Calculated properties

Task: estimate the r2SCAN+rVV10 result for a free-standing rutile (P42/mnm) SnO2(101) slab with 6 cation layers (with 1 × (3 O → 2 N) substitution on each surface per 27 Å² cell) (remark: not checked against measurements).
Answer: effective coordination number in cation layer 1 (counted from the surface, mean of both faces) 4.3, effective coordination number in cation layer 2 (counted from the surface, mean of both faces) 5.9 and effective coordination number in cation layer 3 (counted from the surface, mean of both faces) 6.0

Q: What does r2SCAN+rVV10 give for a freestanding (111)-oriented ZrO2 thin film 5 cation layers thick, cut from the ferroelectric orthorhombic Pca2_1 phase (polar axis c, in-plane lattice relaxed, with areas as cut, with 1 × (OH⁻ added on the positive face and H⁺ added on the negative face) per 46 Å² cell) (remark: not checked against measurements)?
A: The effective coordination number in cation layer 1 (counted from the polarization's positive face) is 6.1, the effective coordination number in cation layer 2 (counted from the polarization's positive face) is 6.7, the effective coordination number in cation layer 3 (counted from the polarization's positive face) is 6.8, the effective coordination number in cation layer 4 (counted from the polarization's positive face) is 6.7 and the effective coordination number in cation layer 5 (counted from the polarization's positive face) is 5.9.

Q: What does r2SCAN+rVV10 give for a free-standing rutile (P42/mnm) TiO2(101) slab with 3 cation layers (uncovered surfaces) (remark: not checked against measurements)?
A: The effective coordination number in cation layer 1 (counted from the surface, mean of both faces) is 4.4 and the effective coordination number in cation layer 2 (counted from the surface, mean of both faces) is 6.0.

Q: What does r2SCAN+rVV10 give for a freestanding (001)-oriented Hf0.5Zr0.5O2 thin film 6 cation layers thick, cut from the ferroelectric orthorhombic Pca2_1 phase (polar along c, alternating Hf/Zr cation planes, 26 Å² surface cell with 1 HCl added per face, faces named after the polarization direction as cut) (remark: not checked against measurements; the film left that phase as it relaxed, and what it became depends on the search)?
A: The effective coordination number in cation layer 1 (counted from the polarization's positive face) is 5.8, the effective coordination number in cation layer 2 (counted from the polarization's positive face) is 6.7, the effective coordination number in cation layer 3 (counted from the polarization's positive face) is 6.8, the effective coordination number in cation layer 4 (counted from the polarization's positive face) is 6.8, the effective coordination number in cation layer 5 (counted from the polarization's positive face) is 6.7 and the effective coordination number in cation layer 6 (counted from the polarization's positive face) is 5.8.